When the reaction HMe-amd* → Me-amd* + H* on Al/Rh-terminated RhAl(110) (HMe-amd: N,N'-dimethylacetamidine, Me-amd: N,N'-dimethylacetamidinate) is calculated with harmonic transition-state theory on RPBE//rev-vdW-DF2 (remark: the reactant is unbound in this method, so this means little), the decadic logarithm of the forward rate coefficient in s⁻¹ at 200 °C is 13.0, the decadic logarithm of the forward rate coefficient in s⁻¹ at 300 °C is 13.1 and the decadic logarithm of the forward rate coefficient in s⁻¹ at 400 °C is 13.1.

We ran ωB97M-V/SMD//B3LYP-D4 with no outer waters on the ligand substitution reaction [Fe(C2H3N3)(H2O)5]³⁺ + C2H3N3 → [Fe(C2H3N3)2(H2O)4]³⁺ + H2O in water (ligand, in any protonation state: 1,2,4-triazole) (remark: this method missed its lab check; the method's mean absolute error on like measurements is 8.1 log units) and found that its base-10 logarithm of the binding constant K at 25 °C is 1.1 and its standard free energy of reaction (ΔG°_r, 25 °C) is -6.1 kJ/mol.

When a C atom (in C8H20N2Si; bonded to 2 H, N and C; one of 4 alike) of reacted SiH2(NEt2)2 (split into C8H20N2Si (on Ru) and 2 × H (on Ru)) on bare Ru(0001) (coverage 0.63 per nm²) is calculated with PBEsol ΔSCF on r2SCAN+rVV10 geometries (remark: not checked against measurements; other products may be lower), the core-level C 1s binding-energy shift (relative to C bonded to 2 H, N and C in gaseous SiH2(NEt2)2, after adding the adsorbate-free surface's work function) is -0.84 eV.

When tetrakis(dimethylamido)hafnium adsorbed on a full inhibitor layer of benzotriazole (bound by benzotriazole + OH* → C6H4N3* + H2O; 2.1 per nm²) on amorphous SiO2 surface bearing 4.1 OH groups per nm² (1.45 nm² cell, gas at 10 Pa) is calculated with transition-state theory on ωB97M-V//r2SCAN+rVV10 (remark: not checked against measurements; one patch of a glass that a learned potential made; the slab has a lower form; with estimated vibrations), the lg θ_eq for molecular adsorption at 250 °C, with no reactions considered is -6.4.